| Crystal | Symmetry | Case | Functional | Remark | Result |
|---|---|---|---|---|---|
| O vacancy with 2 N in place of 2 O beside it near the interface of monoclinic HfO2(001) on amorphous SiO2 | - | located in the monoclinic-phase HfO2, 0.7 Å off interface #1 | TASK | one site in one model; a metastable level in HSE06; involves a charge at which two N have bonded as N2 or its anion; the defect moves or rebonds away from this site; a nearby site is lower; a lower state of another sort isn't counted; the same calculation in HSE06 missed its lab check | (+4/+3) charge transition level above the VBM of monoclinic HfO2 0.56 eV |
| gas-phase dissociation SnEt2Cl → SnEt2 + Cl | - | - | CCSD(T)//ωB97X-D3(BJ) | not checked against measurements | ΔE_diss(0 K) 3.02 eV |
| first intermediate in the aqueous cleavage of the B-N bond of B(NH2)2-NHB(NH2)2 (a cluster model of boron nitride) by H3PO4 | - | 3 further explicit waters, etchant at 1 mol/L, associative path; at this point: adduct | B3LYP-D4/C-PCM | - | B–N(leaving group) distance 1.498 Å; interatomic distance between B and O in the new bond 1.430 Å; ∠(new ligand–central atom–leaving group) 111 degrees |
| HfO2 | Pca21 | N on O's site next to N on O's site, charge +3, spin 1/2, on the O site with 3 Hf at a mean 2.10 Å and the O site with 4 Hf at a mean 2.18 Å, about C1 symmetry, nucleus: O with 3 Hf at 2.04 to 2.16 Å, 2.62 Å from the atom with the most spin | HSE06 | the electron may be partly the host's own | ¹⁷O principal hyperfine coupling constant (smallest in magnitude) -5.58 MHz; intermediate-magnitude principal value of the ¹⁷O hyperfine tensor -5.73 MHz; oxygen-17 hyperfine interaction tensor eigenvalue farthest from zero -17.6 MHz; core contribution to the ¹⁷O Fermi contact term 3.06 MHz |